We ran LDA on Mn2O3 in Ia-3 and found that its magnetization M is 1.40 μB per atom.
We ran r²SCAN on V2CrSi6 in C222 (+3% biaxial strain in the (100) plane) and found that its average volume per atom is 12.8 A^3/atom.
We ran r2SCAN+D3(BJ) on SbGaSeTe2 in R3m and found that its average volume per atom is 28.1 A^3/atom.
When Nb4W5Mo in P4/mmm (-1.6% uniaxial strain along [100]) is calculated with PET-OMat-S (machine-learned potential), the strain energy is 3.664 meV per atom and the uniaxial stress (+ tensile, − compressive) is -4.415 GPa.
When gamma-manganese(II) sulfide in P63mc (at 1 GPa) is calculated with r²SCAN (remark: not the ground state), the highest spin magnetic moment among all atomic sites is 4.372 μB. As measured, MnS (wurtzite, P63mc) at ambient pressure has an ordered moment of 5 μB (for Mn).
When LiVPt2 in P4/mmm is calculated with GGA-PBEsol (remark: doubtful), the stiffness matrix element C33 is 116.8 GPa, the Poisson's ratio νH in the Hill approximation is 0.226 and the isotropic aggregate VP is 4.179 km s⁻¹.
When RhPt2Cu4Ni in I4/mmm (-1.5% biaxial strain in the (001) plane) is calculated with WC, the density of states within about 0.2 eV of the Fermi energy is 1.381 states/eV per atom.
We ran HSE06 on Cu3AgZn in C2/c and found that its formation energy from the elements is -0.01 eV/atom.
We ran HSE06 on ScAuTe2 in R-3m and found that its formation energy from the elements is -0.71 eV/atom.
We ran r²SCAN on Mg3PbSe2Te2 in Fmm2 and found that its electron band mass is 0.55 m_e.
When Be2Si2P3Sb in C2 is calculated with HSE06, the average volume per atom is 18.2 A^3/atom.
We ran HSE06 on LiCd2InSe4 in I-42m (-1.5% biaxial strain in the (001) plane) and found that its average volume per atom is 27.4 A^3/atom.